DFT results

At the TM level, L12 Ni₃Mn (space group Pm3̄m) (-1.6% biaxial strain in the (001) plane) shows a magnetic moment of 1.3 μ_B/atom. Experiment gives unstrained Ni3Mn (Cu3Au type, Pm-3m) a saturation moment per atom of 1.1 μB (0 K, ordered).
At the r²SCAN level, GeSnS₂Te₂ (space group P3m1) shows a density of states within about 0.2 eV of the Fermi energy of 0.311 states/eV per atom.